Computed values

Compound, Symmetry, Functional, Volume [Å³/atom]
LiTi₁₆C₈As₇, "P6̄m2, no. 187", DFT (r2SCAN), 13.3